Relaxed structures from a DFT study of interstitial Cu at the Σ13 (510)[001] symmetric tilt grain boundary in rock-salt TiN

They can include metastable forms and reference structures, such as a clean host or a free molecule. Learned potentials proposed many of the starting structures, and made any amorphous part.

A periodic cell (1 Cu, 116 N and 116 Ti atoms), relaxed in r2SCAN with the first 24 atoms held:
233
Lattice="8.4644 0 0 4.2322 10.79 0 0 0 26.5496" pbc="T T T"
Ti 3.174 7.291 0.966
Ti 7.406 7.291 0.966
N 5.29 7.419 0.962
N 9.522 7.419 0.962
N 3.174 5.311 1.123
N 7.406 5.311 1.123
Ti 5.29 5.276 1.252
Ti 9.522 5.276 1.252
N 5.29 3.239 1.567
N 9.522 3.239 1.567
Ti 3.174 3.274 1.737
Ti 7.406 3.274 1.737
Ti 5.29 3.274 24.813
Ti 9.522 3.274 24.813
N 3.174 3.239 24.982
N 7.406 3.239 24.982
Ti 3.174 5.276 25.298
Ti 7.406 5.276 25.298
N 5.29 5.311 25.427
N 9.522 5.311 25.427
Ti 5.29 7.291 25.583
Ti 9.522 7.291 25.583
N 3.174 7.419 25.588
N 7.406 7.419 25.588
N 3.175 1.221 2.024
N 7.407 1.221 2.024
Ti 1.058 1.254 2.194
Ti 5.29 1.254 2.194
N 5.291 10.001 2.503
N 9.523 10.001 2.502
Ti 7.407 10.058 2.621
Ti 11.639 10.058 2.621
N 3.174 7.917 2.926
N 7.407 7.917 2.926
Ti 5.29 7.969 2.875
Ti 9.523 7.971 2.876
Ti 3.173 5.799 3.338
N 5.29 5.796 3.288
Ti 7.407 5.799 3.338
N 9.522 5.796 3.289
N 3.174 3.723 3.697
Ti 5.29 3.739 3.741
N 7.406 3.723 3.697
Ti 9.522 3.738 3.737
N 1.058 1.654 4.139
N 5.29 1.654 4.139
Ti 3.174 1.673 4.174
Ti 7.406 1.673 4.174
Ti 5.29 10.366 4.617
N 7.406 10.378 4.583
Ti 9.522 10.367 4.617
N 11.638 10.378 4.583
N 5.29 8.303 5.002
Ti 7.408 8.289 4.967
N 9.523 8.303 5.003
Ti 11.637 8.289 4.967
N 3.174 6.224 5.414
Ti 5.29 6.221 5.367
N 7.407 6.224 5.414
Ti 9.522 6.221 5.364
Ti 3.172 4.143 5.775
Ti 7.409 4.143 5.775
N 5.29 4.153 5.817
N 9.523 4.154 5.82
Ti 1.058 2.075 6.199
N 3.174 2.078 6.237
Ti 5.29 2.075 6.2
N 7.407 2.077 6.237
N 5.29 10.787 6.648
Ti 7.405 10.782 6.645
Ti 11.64 10.782 6.645
N 9.522 10.788 6.662
Ti 5.291 8.708 7.093
N 7.406 8.704 7.055
Ti 9.523 8.705 7.096
N 11.639 8.704 7.056
Ti 3.174 6.645 7.514
N 5.29 6.63 7.466
Ti 7.407 6.645 7.513
N 9.523 6.629 7.469
N 3.174 4.56 7.875
Ti 5.291 4.563 7.897
N 7.407 4.56 7.875
Ti 9.523 4.567 7.918
N 1.058 2.48 8.283
Ti 3.173 2.487 8.323
N 5.29 2.48 8.278
Ti 7.408 2.487 8.323
Ti 1.058 0.413 8.678
N 3.176 0.404 8.723
Ti 5.291 0.417 8.704
N 7.405 0.404 8.723
Ti 7.416 9.111 9.126
Ti 11.629 9.112 9.126
N 5.29 9.122 9.152
N 9.522 9.13 9.172
Ti 5.291 7.026 9.549
Ti 9.523 7.041 9.557
N 3.175 7.058 9.591
N 7.408 7.059 9.59
Ti 3.173 4.983 9.955
N 5.291 4.989 9.995
Ti 7.408 4.984 9.955
N 9.523 4.984 10.002
N 3.173 2.869 10.346
N 7.408 2.87 10.346
Ti 9.523 2.824 10.402
Ti 5.29 2.885 10.36
Ti 3.141 0.723 10.718
Ti 7.438 0.723 10.718
N 1.058 0.779 10.797
N 5.29 0.794 10.789
Ti 5.29 9.517 11.095
Ti 9.524 9.513 11.148
N 7.397 9.547 11.258
N 11.647 9.547 11.259
Ti 3.182 7.503 11.549
Ti 7.401 7.503 11.55
N 5.29 7.526 11.716
N 9.522 7.537 11.732
Ti 5.291 5.493 12.095
Ti 9.523 5.505 12.051
N 3.178 5.446 12.16
N 7.405 5.446 12.16
N 9.523 3.344 12.324
Ti 3.162 3.432 12.321
N 5.291 3.363 12.297
Ti 7.42 3.432 12.321
Cu 5.288 1.266 12.707
N 3.159 3.398 14.257
Ti 5.291 3.4 14.253
N 7.422 3.398 14.257
Ti 9.523 3.505 14.252
N 5.291 5.478 14.378
N 9.523 5.478 14.392
Ti 3.204 5.513 14.484
Ti 7.379 5.513 14.484
N 3.174 7.551 14.829
N 7.408 7.551 14.828
Ti 5.29 7.524 14.999
Ti 9.523 7.522 15.001
N 5.29 9.577 15.277
N 9.523 9.553 15.296
Ti 7.404 9.546 15.441
Ti 11.642 9.546 15.441
Ti 5.29 0.748 15.716
N 3.162 0.799 15.776
N 7.419 0.799 15.776
Ti 1.058 0.731 15.882
Ti 3.162 2.826 16.154
Ti 7.418 2.825 16.154
N 5.291 2.873 16.205
N 9.523 2.876 16.198
N 3.176 5.001 16.553
Ti 5.29 5.004 16.58
N 7.405 5.002 16.553
Ti 9.523 5.003 16.609
Ti 3.169 7.055 16.996
N 5.291 7.073 16.957
Ti 7.413 7.056 16.996
N 9.523 7.076 16.961
Ti 5.291 9.12 17.427
N 7.407 9.141 17.392
Ti 9.523 9.138 17.424
N 11.639 9.141 17.392
N 1.059 0.412 17.84
N 5.291 0.416 17.816
Ti 3.206 0.422 17.866
Ti 7.375 0.422 17.865
Ti 1.057 2.502 18.231
Ti 5.291 2.49 18.216
N 3.175 2.488 18.267
N 7.406 2.488 18.267
Ti 3.182 4.573 18.635
Ti 7.399 4.572 18.634
N 5.29 4.566 18.669
N 9.523 4.569 18.676
Ti 9.523 6.649 19.034
Ti 5.291 6.652 19.034
N 3.175 6.638 19.08
N 7.406 6.637 19.08
N 5.291 8.712 19.495
Ti 7.405 8.716 19.452
N 9.523 8.712 19.493
Ti 11.641 8.716 19.453
Ti 1.058 0.001 19.906
N 3.175 0.004 19.901
N 7.406 0.004 19.901
Ti 9.523 10.789 19.921
N 1.058 2.085 20.314
N 5.29 2.085 20.31
Ti 3.173 2.083 20.35
Ti 7.408 2.083 20.351
N 3.175 4.16 20.728
N 7.406 4.16 20.728
Ti 5.29 4.148 20.775
Ti 9.523 4.15 20.767
N 5.291 6.229 21.134
N 9.523 6.229 21.136
Ti 3.175 6.226 21.183
Ti 7.406 6.226 21.183
N 7.407 8.308 21.547
N 11.64 8.308 21.547
Ti 5.291 8.292 21.585
Ti 9.523 8.293 21.584
Ti 7.406 10.37 21.932
Ti 11.639 10.37 21.932
N 5.29 10.383 21.968
N 9.523 10.382 21.973
Ti 1.058 1.679 22.378
N 3.174 1.658 22.411
Ti 5.291 1.678 22.377
N 7.406 1.658 22.411
Ti 3.173 3.744 22.81
Ti 7.407 3.744 22.81
N 5.29 3.726 22.853
N 9.522 3.727 22.85
Ti 5.291 5.802 23.209
Ti 9.523 5.801 23.212
N 3.175 5.8 23.261
N 7.407 5.8 23.261
N 5.29 7.919 23.624
N 9.523 7.92 23.625
Ti 3.174 7.971 23.676
Ti 7.407 7.97 23.676
Ti 5.291 10.06 23.929
Ti 9.523 10.06 23.928
N 7.407 10.003 24.048
N 11.639 10.003 24.048
Ti 3.173 1.257 24.356
Ti 7.407 1.257 24.356
N 1.058 1.223 24.526
N 5.29 1.224 24.527

A periodic cell (116 N and 116 Ti atoms), relaxed in r2SCAN with the first 24 atoms held:
232
Lattice="8.4644 0 0 4.2322 10.79 0 0 0 26.5496" pbc="T T T"
Ti 3.174 7.291 0.966
Ti 7.406 7.291 0.966
N 5.29 7.419 0.962
N 9.522 7.419 0.962
N 3.174 5.311 1.123
N 7.406 5.311 1.123
Ti 5.29 5.276 1.252
Ti 9.522 5.276 1.252
N 5.29 3.239 1.567
N 9.522 3.239 1.567
Ti 3.174 3.274 1.737
Ti 7.406 3.274 1.737
Ti 5.29 3.274 24.813
Ti 9.522 3.274 24.813
N 3.174 3.239 24.982
N 7.406 3.239 24.982
Ti 3.174 5.276 25.298
Ti 7.406 5.276 25.298
N 5.29 5.311 25.427
N 9.522 5.311 25.427
Ti 5.29 7.291 25.583
Ti 9.522 7.291 25.583
N 3.174 7.419 25.588
N 7.406 7.419 25.588
N 3.175 1.223 2.017
N 7.407 1.223 2.017
Ti 1.057 1.256 2.188
Ti 5.29 1.256 2.188
N 5.291 10.002 2.494
N 9.523 10.002 2.494
Ti 7.407 10.06 2.611
Ti 11.639 10.06 2.611
N 3.174 7.919 2.922
N 7.407 7.918 2.922
Ti 5.29 7.972 2.872
Ti 9.523 7.972 2.872
Ti 3.174 5.8 3.337
N 5.29 5.798 3.285
Ti 7.406 5.8 3.337
N 9.522 5.798 3.285
N 3.174 3.725 3.696
Ti 5.29 3.74 3.732
N 7.406 3.725 3.696
Ti 9.522 3.74 3.732
N 1.058 1.657 4.133
N 5.29 1.657 4.133
Ti 3.174 1.676 4.167
Ti 7.406 1.676 4.167
Ti 5.29 10.369 4.605
N 7.406 10.382 4.575
Ti 9.522 10.369 4.605
N 11.638 10.382 4.575
N 5.291 8.306 4.996
Ti 7.407 8.293 4.959
N 9.523 8.306 4.996
Ti 11.639 8.293 4.959
N 3.175 6.227 5.408
Ti 5.29 6.223 5.358
N 7.407 6.227 5.408
Ti 9.522 6.223 5.358
Ti 3.174 4.146 5.772
Ti 7.406 4.146 5.772
N 5.29 4.158 5.816
N 9.523 4.158 5.816
Ti 1.058 2.081 6.19
N 3.174 2.084 6.23
Ti 5.29 2.08 6.19
N 7.407 2.083 6.23
N 1.058 0.001 6.638
Ti 3.174 0.001 6.638
N 5.29 0.001 6.638
Ti 7.407 0.001 6.638
N 7.406 8.709 7.045
N 11.639 8.709 7.045
Ti 5.291 8.712 7.085
Ti 9.523 8.712 7.085
Ti 3.175 6.647 7.503
N 5.29 6.634 7.458
Ti 7.407 6.646 7.503
N 9.523 6.634 7.458
N 3.174 4.565 7.867
Ti 5.291 4.569 7.916
N 7.406 4.565 7.867
Ti 9.523 4.57 7.916
N 1.058 2.486 8.279
Ti 3.174 2.499 8.316
N 5.29 2.486 8.279
Ti 7.406 2.499 8.316
Ti 1.059 0.423 8.67
N 3.175 0.41 8.7
Ti 5.29 0.423 8.67
N 7.407 0.41 8.7
N 5.29 9.136 9.142
Ti 7.406 9.116 9.108
N 9.522 9.136 9.142
Ti 11.639 9.116 9.108
Ti 5.291 7.052 9.542
Ti 9.523 7.052 9.542
N 3.175 7.067 9.579
N 7.407 7.067 9.579
Ti 3.175 4.992 9.938
Ti 7.407 4.992 9.938
N 5.291 4.994 9.99
N 9.523 4.994 9.99
Ti 5.29 2.82 10.403
Ti 9.522 2.82 10.403
N 3.174 2.874 10.353
N 7.406 2.874 10.353
Ti 3.174 0.732 10.664
Ti 7.406 0.732 10.663
N 1.058 0.791 10.781
N 5.29 0.791 10.781
Ti 5.291 9.537 11.087
Ti 9.523 9.537 11.087
N 7.406 9.569 11.258
N 11.638 9.569 11.257
Ti 3.175 7.517 11.537
Ti 7.407 7.517 11.537
N 5.29 7.553 11.706
N 9.522 7.553 11.706
Ti 5.291 5.518 12.026
Ti 9.522 5.518 12.026
N 3.175 5.482 12.151
N 7.407 5.482 12.152
N 5.291 3.374 12.312
N 9.523 3.374 12.312
Ti 3.175 3.502 12.308
Ti 7.407 3.502 12.308
N 3.174 3.374 14.237
N 7.407 3.374 14.237
Ti 5.291 3.502 14.242
Ti 9.523 3.502 14.242
N 5.29 5.481 14.398
N 9.523 5.481 14.398
Ti 3.175 5.518 14.524
Ti 7.407 5.518 14.523
N 3.175 7.553 14.843
N 7.407 7.553 14.843
Ti 5.29 7.517 15.012
Ti 9.522 7.517 15.012
N 5.29 9.57 15.293
N 9.522 9.57 15.293
Ti 7.407 9.537 15.463
Ti 11.639 9.537 15.463
N 3.174 0.791 15.768
N 7.406 0.791 15.768
Ti 1.058 0.733 15.886
Ti 5.29 0.733 15.886
Ti 3.174 2.82 16.146
Ti 7.406 2.82 16.146
N 5.29 2.874 16.197
N 9.522 2.874 16.197
N 3.174 4.995 16.559
Ti 5.29 4.993 16.612
N 7.406 4.995 16.559
Ti 9.522 4.993 16.612
Ti 3.174 7.052 17.007
N 5.29 7.067 16.971
Ti 7.407 7.052 17.007
N 9.523 7.067 16.971
Ti 5.29 9.116 17.441
N 7.406 9.136 17.408
Ti 9.523 9.116 17.441
N 11.639 9.136 17.408
N 1.058 0.41 17.849
N 5.291 0.41 17.849
Ti 3.174 0.424 17.88
Ti 7.406 0.424 17.88
Ti 1.058 2.499 18.234
Ti 5.29 2.499 18.234
N 3.174 2.486 18.271
N 7.406 2.486 18.271
Ti 3.174 4.57 18.634
Ti 7.406 4.57 18.634
N 5.29 4.565 18.683
N 9.522 4.565 18.683
Ti 5.291 6.647 19.047
Ti 9.523 6.647 19.047
N 3.174 6.634 19.091
N 7.406 6.634 19.091
N 5.29 8.709 19.505
Ti 7.406 8.711 19.465
N 9.522 8.709 19.505
Ti 11.638 8.711 19.465
Ti 1.058 0.001 19.912
N 3.174 0.001 19.912
Ti 5.29 0.001 19.912
N 7.406 0.001 19.912
N 1.058 2.084 20.319
N 5.29 2.084 20.319
Ti 3.174 2.082 20.36
Ti 7.406 2.082 20.36
N 3.174 4.158 20.733
N 7.406 4.158 20.734
Ti 5.29 4.146 20.777
Ti 9.522 4.146 20.777
N 5.29 6.227 21.141
N 9.523 6.227 21.141
Ti 3.174 6.222 21.191
Ti 7.406 6.222 21.191
Ti 5.291 8.293 21.591
N 7.407 8.306 21.554
Ti 9.523 8.293 21.591
N 11.639 8.306 21.554
Ti 7.406 10.369 21.944
Ti 11.638 10.369 21.944
N 5.29 10.383 21.975
N 9.522 10.383 21.975
Ti 1.058 1.677 22.383
N 3.174 1.657 22.416
Ti 5.29 1.677 22.383
N 7.406 1.656 22.416
Ti 3.174 3.74 22.817
Ti 7.406 3.74 22.817
N 5.29 3.725 22.854
N 9.522 3.725 22.854
Ti 5.29 5.8 23.212
Ti 9.522 5.8 23.212
N 3.174 5.798 23.265
N 7.407 5.798 23.265
N 5.29 7.918 23.628
N 9.523 7.918 23.628
Ti 3.174 7.973 23.678
Ti 7.407 7.973 23.678
Ti 5.29 10.06 23.938
Ti 9.522 10.06 23.938
N 7.407 10.002 24.056
N 11.639 10.002 24.056
Ti 3.174 1.255 24.361
Ti 7.406 1.255 24.362
N 1.058 1.223 24.532
N 5.29 1.223 24.532

A slab (1 Cu, 116 N and 116 Ti atoms), relaxed in r2SCAN with the first 24 atoms held:
233
Lattice="8.4644 0 0 4.2322 10.79 0 0 0 38.02" pbc="T T F"
Ti 5.29 3.274 17.251
Ti 9.522 3.274 17.251
N 3.174 3.238 17.423
N 7.406 3.238 17.423
Ti 3.174 5.272 17.746
Ti 7.406 5.272 17.746
N 5.29 5.307 17.882
N 9.522 5.307 17.882
Ti 5.29 7.287 18.041
Ti 9.522 7.287 18.041
N 3.174 7.418 18.047
N 7.406 7.418 18.047
Ti 3.174 7.287 19.978
Ti 7.406 7.287 19.978
N 5.29 7.418 19.972
N 9.522 7.418 19.972
N 3.174 5.307 20.137
N 7.406 5.307 20.137
Ti 5.29 5.272 20.273
Ti 9.522 5.272 20.273
N 5.29 3.238 20.596
N 9.522 3.238 20.596
Ti 3.174 3.274 20.768
Ti 7.406 3.274 20.768
Cu 7.403 1.61 6.437
N 7.407 3.493 6.431
N 3.175 3.492 6.541
Ti 5.251 3.52 6.681
Ti 9.564 3.52 6.681
N 5.291 5.45 6.962
N 9.523 5.45 6.962
Ti 7.407 5.416 7.108
Ti 3.175 5.461 7.149
N 3.175 7.505 7.353
N 7.407 7.483 7.367
Ti 5.3 7.467 7.538
Ti 9.515 7.468 7.538
N 5.297 9.527 7.754
N 9.516 9.527 7.755
Ti 7.407 9.5 7.925
Ti 11.64 9.485 7.886
Ti 1.081 0.721 8.246
Ti 5.268 0.722 8.245
N 3.174 0.764 8.164
N 7.407 0.774 8.162
Ti 3.175 2.764 8.504
N 5.283 2.904 8.559
Ti 7.406 2.884 8.638
N 9.53 2.905 8.559
N 7.407 4.982 9.039
N 3.175 4.981 9.052
Ti 5.285 4.987 9.098
Ti 9.53 4.988 9.098
Ti 3.175 7.076 9.525
N 5.291 7.057 9.476
Ti 7.408 7.05 9.519
N 9.524 7.058 9.477
N 11.639 9.147 9.85
Ti 5.288 9.123 9.899
N 7.407 9.129 9.871
Ti 9.526 9.122 9.899
N 1.057 0.416 10.255
Ti 3.175 0.414 10.31
N 5.293 0.416 10.255
Ti 7.407 0.429 10.285
Ti 1.074 2.5 10.623
Ti 5.275 2.501 10.623
N 3.174 2.487 10.675
N 7.407 2.484 10.697
Ti 3.175 4.569 11.095
Ti 7.407 4.553 11.094
N 5.291 4.555 11.155
N 9.523 4.555 11.155
Ti 5.291 6.643 11.527
Ti 9.523 6.643 11.527
N 3.175 6.629 11.575
N 7.407 6.629 11.575
Ti 7.406 8.723 11.922
Ti 11.639 8.712 11.922
N 5.291 8.713 11.963
N 9.523 8.714 11.963
N 3.174 0.008 12.345
N 7.407 0.008 12.327
Ti 1.058 0.007 12.358
Ti 5.291 0.007 12.358
N 1.061 2.084 12.738
N 5.288 2.084 12.738
Ti 3.174 2.076 12.799
Ti 7.406 2.081 12.783
Ti 5.291 4.135 13.23
Ti 9.521 4.135 13.23
N 3.174 4.153 13.184
N 7.406 4.155 13.185
N 5.29 6.224 13.607
N 9.523 6.224 13.607
Ti 3.174 6.224 13.65
Ti 7.407 6.225 13.651
Ti 5.29 8.297 14.046
N 7.407 8.307 14.012
Ti 9.524 8.297 14.047
N 11.639 8.308 14.011
N 5.29 10.385 14.415
Ti 7.407 10.373 14.38
N 9.523 10.385 14.415
Ti 11.639 10.375 14.382
Ti 1.056 1.674 14.82
N 3.174 1.658 14.848
Ti 5.292 1.674 14.82
N 7.406 1.659 14.845
Ti 3.174 3.738 15.261
N 5.29 3.724 15.301
Ti 7.406 3.738 15.265
N 9.522 3.724 15.301
N 3.174 5.797 15.722
Ti 5.29 5.801 15.668
N 7.406 5.797 15.722
Ti 9.523 5.801 15.669
N 5.29 7.92 16.086
N 9.523 7.92 16.086
Ti 3.174 7.978 16.137
Ti 7.406 7.977 16.139
Ti 5.29 10.064 16.376
Ti 9.523 10.065 16.376
N 7.407 10.006 16.497
N 11.639 10.006 16.496
Ti 3.173 1.26 16.796
Ti 7.405 1.26 16.797
N 1.058 1.226 16.97
N 5.292 1.226 16.97
N 3.175 1.226 21.047
N 7.407 1.226 21.047
Ti 1.057 1.26 21.223
Ti 5.29 1.26 21.223
N 5.291 10.005 21.52
N 9.523 10.005 21.52
Ti 7.406 10.064 21.638
Ti 11.638 10.065 21.638
N 3.174 7.919 21.932
N 7.406 7.919 21.932
Ti 5.29 7.978 21.881
Ti 9.523 7.978 21.881
N 5.29 5.796 22.297
N 9.522 5.796 22.297
Ti 3.174 5.799 22.351
Ti 7.406 5.799 22.351
N 3.174 3.724 22.72
N 7.406 3.724 22.72
Ti 5.29 3.738 22.762
Ti 9.522 3.738 22.762
N 1.058 1.658 23.171
Ti 3.174 1.674 23.196
N 5.29 1.658 23.171
Ti 7.406 1.674 23.196
Ti 5.29 10.373 23.634
N 7.406 10.386 23.602
Ti 9.522 10.373 23.634
N 11.638 10.386 23.602
N 5.291 8.306 24.003
Ti 7.407 8.298 23.969
N 9.523 8.306 24.003
Ti 11.639 8.298 23.969
N 3.174 6.222 24.413
Ti 5.29 6.221 24.371
N 7.407 6.222 24.413
Ti 9.522 6.221 24.371
Ti 3.174 4.131 24.792
Ti 7.406 4.132 24.792
N 5.29 4.154 24.84
N 9.522 4.154 24.84
Ti 1.058 2.079 25.222
Ti 5.29 2.079 25.222
N 3.174 2.087 25.285
N 7.407 2.087 25.285
N 1.058 0.008 25.671
Ti 3.174 0.014 25.664
N 5.29 0.008 25.671
Ti 7.406 0.014 25.664
N 7.406 8.711 26.049
N 11.639 8.711 26.049
Ti 5.29 8.716 26.092
Ti 9.522 8.716 26.092
N 5.29 6.628 26.443
N 9.523 6.628 26.443
Ti 3.175 6.639 26.491
Ti 7.407 6.639 26.491
N 3.174 4.555 26.871
Ti 5.291 4.557 26.933
N 7.407 4.555 26.871
Ti 9.523 4.557 26.933
N 1.058 2.49 27.357
Ti 3.174 2.509 27.412
N 5.29 2.49 27.357
Ti 7.406 2.509 27.412
Ti 1.058 0.426 27.706
N 3.175 0.418 27.742
Ti 5.291 0.426 27.706
N 7.407 0.418 27.742
N 5.29 9.143 28.139
Ti 7.407 9.124 28.106
N 9.523 9.143 28.139
Ti 11.639 9.124 28.106
N 3.175 7.058 28.536
Ti 5.291 7.076 28.492
N 7.407 7.058 28.536
Ti 9.523 7.076 28.491
Ti 3.175 4.983 28.929
Ti 7.407 4.983 28.928
N 5.29 4.983 28.976
N 9.523 4.983 28.976
N 3.174 2.894 29.493
N 7.406 2.894 29.493
Ti 5.29 2.769 29.553
Ti 9.522 2.769 29.553
Ti 3.174 0.719 29.711
Ti 7.406 0.719 29.711
N 1.058 0.772 29.852
N 5.29 0.772 29.852
Ti 5.291 9.509 30.084
Ti 9.523 9.509 30.084
N 7.406 9.543 30.264
N 11.638 9.543 30.264
Ti 3.175 7.483 30.469
Ti 7.407 7.483 30.469
N 5.29 7.522 30.648
N 9.522 7.522 30.648
Ti 5.291 5.468 30.877
Ti 9.523 5.468 30.877
N 3.174 5.489 31.066
N 7.406 5.489 31.066
Ti 3.175 3.596 31.35
Ti 7.407 3.596 31.35
N 5.29 3.52 31.511
N 9.522 3.52 31.511

A slab (1 Cu, 116 N and 116 Ti atoms), relaxed in r2SCAN with the first 24 atoms held:
233
Lattice="8.4644 0 0 4.2322 10.79 0 0 0 38.02" pbc="T T F"
Ti 5.29 3.274 17.251
Ti 9.522 3.274 17.251
N 3.174 3.238 17.423
N 7.406 3.238 17.423
Ti 3.174 5.272 17.746
Ti 7.406 5.272 17.746
N 5.29 5.307 17.882
N 9.522 5.307 17.882
Ti 5.29 7.287 18.041
Ti 9.522 7.287 18.041
N 3.174 7.418 18.047
N 7.406 7.418 18.047
Ti 3.174 7.287 19.978
Ti 7.406 7.287 19.978
N 5.29 7.418 19.972
N 9.522 7.418 19.972
N 3.174 5.307 20.137
N 7.406 5.307 20.137
Ti 5.29 5.272 20.273
Ti 9.522 5.272 20.273
N 5.29 3.238 20.596
N 9.522 3.238 20.596
Ti 3.174 3.274 20.768
Ti 7.406 3.274 20.768
N 3.174 3.52 6.509
N 7.406 3.52 6.509
Ti 5.291 3.596 6.67
Ti 9.523 3.596 6.67
N 5.29 5.489 6.953
N 9.522 5.489 6.953
Ti 3.175 5.468 7.142
Ti 7.407 5.468 7.142
N 3.174 7.522 7.371
N 7.406 7.522 7.371
Ti 5.29 7.483 7.55
Ti 9.523 7.483 7.55
N 5.29 9.543 7.756
N 9.522 9.543 7.756
Ti 7.407 9.509 7.935
Ti 11.639 9.509 7.935
N 3.173 0.772 8.167
N 7.406 0.772 8.167
Ti 1.058 0.719 8.309
Ti 5.29 0.719 8.309
Ti 3.174 2.769 8.467
Ti 7.406 2.769 8.467
N 5.29 2.894 8.526
N 9.522 2.894 8.526
N 3.174 4.983 9.043
N 7.406 4.983 9.043
Ti 5.29 4.983 9.091
Ti 9.523 4.983 9.091
Ti 3.175 7.077 9.528
N 5.291 7.058 9.483
Ti 7.407 7.077 9.528
N 9.523 7.058 9.483
Ti 5.29 9.124 9.913
N 7.406 9.143 9.88
Ti 9.522 9.124 9.913
N 11.639 9.143 9.88
N 1.058 0.418 10.277
Ti 3.174 0.426 10.313
N 5.29 0.418 10.277
Ti 7.407 0.426 10.313
Ti 1.058 2.509 10.607
Ti 5.29 2.509 10.607
N 3.174 2.49 10.662
N 7.406 2.49 10.662
Ti 3.175 4.557 11.086
N 5.29 4.555 11.148
Ti 7.407 4.557 11.086
N 9.522 4.555 11.148
Ti 5.29 6.639 11.528
Ti 9.523 6.639 11.528
N 3.174 6.628 11.576
N 7.406 6.628 11.576
Ti 7.406 8.716 11.927
Ti 11.638 8.716 11.927
N 5.29 8.711 11.97
N 9.522 8.711 11.97
N 3.174 0.008 12.348
N 7.406 0.008 12.348
Ti 1.058 0.014 12.355
Ti 5.29 0.014 12.355
N 1.058 2.088 12.734
N 5.29 2.088 12.734
Ti 3.174 2.08 12.797
Ti 7.406 2.08 12.797
Ti 5.29 4.132 13.227
Ti 9.522 4.132 13.227
N 3.174 4.154 13.179
N 7.406 4.154 13.179
Ti 3.174 6.221 13.648
N 5.29 6.222 13.606
Ti 7.406 6.221 13.648
N 9.523 6.222 13.606
N 7.407 8.306 14.016
N 11.639 8.306 14.016
Ti 5.291 8.298 14.05
Ti 9.523 8.298 14.05
N 5.29 10.386 14.417
Ti 7.406 10.373 14.385
N 9.522 10.386 14.417
Ti 11.638 10.373 14.385
Ti 1.058 1.674 14.823
N 3.174 1.658 14.848
Ti 5.29 1.674 14.823
N 7.406 1.658 14.848
Ti 3.174 3.738 15.257
N 5.29 3.724 15.299
Ti 7.406 3.738 15.257
N 9.522 3.724 15.299
N 3.174 5.796 15.722
Ti 5.29 5.799 15.668
N 7.406 5.796 15.722
Ti 9.522 5.799 15.668
N 5.29 7.919 16.087
N 9.523 7.919 16.087
Ti 3.174 7.978 16.138
Ti 7.407 7.978 16.139
Ti 5.29 10.065 16.381
Ti 9.522 10.065 16.381
N 7.407 10.006 16.499
N 11.639 10.006 16.5
Ti 3.173 1.26 16.796
Ti 7.405 1.26 16.796
N 1.058 1.226 16.972
N 5.291 1.226 16.972
N 3.175 1.226 21.047
N 7.407 1.226 21.046
Ti 1.057 1.26 21.222
Ti 5.289 1.26 21.222
N 5.291 10.005 21.519
N 9.523 10.006 21.519
Ti 7.406 10.064 21.638
Ti 11.638 10.064 21.639
N 3.174 7.92 21.931
N 7.406 7.919 21.932
Ti 5.29 7.977 21.88
Ti 9.523 7.977 21.88
N 5.29 5.797 22.297
N 9.522 5.797 22.297
Ti 3.174 5.799 22.35
Ti 7.406 5.801 22.352
N 3.174 3.724 22.72
N 7.406 3.724 22.72
Ti 5.289 3.738 22.762
Ti 9.523 3.738 22.761
N 1.057 1.659 23.17
Ti 3.173 1.674 23.196
N 5.29 1.659 23.17
Ti 7.406 1.673 23.196
Ti 5.29 10.374 23.636
N 7.406 10.385 23.602
Ti 9.521 10.374 23.636
N 11.638 10.384 23.597
N 5.29 8.306 24.004
Ti 7.406 8.297 23.968
N 9.522 8.306 24.005
Ti 11.638 8.298 23.97
N 3.174 6.223 24.412
Ti 5.291 6.221 24.372
N 7.406 6.223 24.415
Ti 9.521 6.221 24.372
Ti 3.174 4.134 24.794
Ti 7.405 4.131 24.792
N 5.29 4.154 24.84
N 9.521 4.154 24.84
Ti 1.058 2.08 25.223
Ti 5.289 2.08 25.224
N 3.174 2.087 25.281
N 7.406 2.086 25.283
N 1.057 0.009 25.671
Ti 3.174 0.011 25.664
N 5.29 0.009 25.672
Ti 7.405 0.012 25.651
Ti 5.293 8.717 26.095
N 7.406 8.711 26.051
Ti 9.519 8.717 26.096
N 11.638 8.713 26.053
N 5.29 6.628 26.445
N 9.522 6.628 26.445
Ti 3.173 6.638 26.492
Ti 7.407 6.641 26.495
N 3.174 4.556 26.869
Ti 5.298 4.559 26.93
N 7.406 4.553 26.872
Ti 9.514 4.559 26.931
N 1.056 2.49 27.351
Ti 3.173 2.506 27.4
N 5.291 2.49 27.352
Ti 7.406 2.498 27.415
Ti 1.031 0.423 27.709
N 3.174 0.418 27.737
Ti 5.317 0.424 27.709
N 7.406 0.419 27.752
N 5.291 9.144 28.144
Ti 7.405 9.13 28.109
N 9.521 9.144 28.144
Ti 11.638 9.141 28.113
N 3.174 7.065 28.535
Ti 5.282 7.077 28.494
N 7.406 7.06 28.543
Ti 9.531 7.077 28.494
Ti 3.173 4.991 28.921
Ti 7.406 4.975 28.941
N 5.293 4.984 28.974
N 9.518 4.984 28.974
Ti 5.273 2.78 29.532
Ti 9.538 2.779 29.532
N 3.173 2.895 29.484
N 7.405 2.89 29.483
Ti 3.174 0.715 29.699
Ti 7.406 0.733 29.83
N 1.073 0.777 29.828
N 5.273 0.776 29.828
Ti 5.299 9.512 30.093
Ti 9.514 9.512 30.093
N 7.405 9.545 30.266
N 11.638 9.529 30.252
Ti 3.174 7.486 30.469
Ti 7.406 7.48 30.476
N 5.286 7.518 30.648
N 9.525 7.518 30.648
Ti 5.334 5.459 30.881
Ti 9.479 5.46 30.881
N 3.173 5.489 31.049
N 7.406 5.477 31.085
Ti 3.174 3.613 31.338
Ti 7.407 3.49 31.361
N 5.249 3.528 31.474
N 9.562 3.528 31.474
Cu 7.403 1.157 32.405
